## La2LuNbO7 [Ama2, no. 40]
PBEsol results
remark: doubtful: the cell and its end members may not have kept one structure
mixing energy relative to La3NbO7 and Lu3NbO7 in the Cmcm structure: -18.76 meV atom⁻¹